an isolated pair of neutral Mn and Sr atoms, lowest electronic state found, spin-unrestricted; scalar-relativistic r2SCAN (remark: spin-contaminated, so the true ground state's may differ); net number of unpaired spins (3 Å apart) 5
wurtzite AlN with Sc on 41.7% of the cation sites, (0001) film at -3% biaxial strain, one quasi-random Al28Sc20N48 cell, single domain; LDA (remark: not checked against measurements); piezoelectric constant d33,f of a clamped film (along its normal) 8.68 pm/V
Hf0.5Zr0.5O2 with the monoclinic P21/c structure and dual cation substitution by Al (6.25%) and Ta (6.25%), fully relaxed Hf14Zr14Al2Ta2O64 supercell, one special quasi-random structure; r²SCAN; mean static permittivity (at fixed strain) 19.3; lowest principal static permittivity (at fixed strain) 16.1; middle principal static permittivity (at fixed strain) 20.0; highest principal static permittivity (at fixed strain) 21.8
argon–cobalt neutral-atom pair in isolation, most stable electronic state found, E = 0 for the dissociated atoms; scalar-relativistic MP2 (remark: not checked against measurements; far from CCSD(T), as second order isn't enough); interaction energy (1.3 Å apart) 16.58 eV
bare ruthenium(0001), reaction Ru(EtCp)(dmpd) → C14H19Ru* + H* (by C-H scission; Ru(EtCp)(dmpd) = (2,4-dimethylpentadienyl)(ethylcyclopentadienyl)ruthenium) at a full inhibitor layer of (dimethylamino)trimethylsilane (bound by SiMe3(NMe2) → SiC5H14N* + ½ H2; 1.9 per nm²), less one molecule per cell,, A = 1.57 nm² per cell; r2SCAN+rVV10 (remark: not checked against measurements); reaction energy (from the separated reactants to the adsorbed products) -2.27 eV
Si-centred dangling bond with mixed Si₂Ge back-bonding in HfO2/SiO2/Si0.75Ge0.25(001) strained to Si, 0.4 Å into the Si0.75Ge0.25 from interface 1, the upper (001) face of Si0.75Ge0.25 against SiO2, total charge 0, reaction: among the atoms of Si• + HF, a step that breaks Ge-Si, Hf-F and O-H and forms Si-F and Si-H; LC-ωPBE (remark: one path at one site in one model; not checked against measurements); reaction energy (final less initial state) 0.97 eV
amorphous In-Ga-Zn-O (In:Ga:Zn = 2:1:2), Zn atom (with a share of the trapped electrons; neighbours O at 1.96, 1.99 and 2.08 Å; nearest metal Zn at 2.46 Å; 2.44 Å from the defect) at interstitial H (charge -1; as a hydroxyl; nearest metals Ga at 2.4 Å, Zn at 2.4 Å, Zn at 2.6 Å, Zn at 2.7 Å and Zn at 2.9 Å); r²SCAN (remark: such values missed their lab check; a learned potential made the glass; metals trap two of the electrons, and in HSE06 such forms are almost never as stable as charge +1; includes a lasting rearrangement of the glass); quadrupole coupling C_Q of ⁶⁷Zn 24.5 MHz; field-gradient asymmetry η 0.05
amorphous In-Ga-Zn-O (In:Ga:Zn = 2:1:1), In atom (bonded to 4 O at 2.04 to 2.11 Å), quenched sample no. 6, free of defects; r2SCAN with semicore states (remark: such values missed their lab check, which had only other elements; a learned potential made the glass); quadrupole coupling C_Q of ¹¹⁵In 127 MHz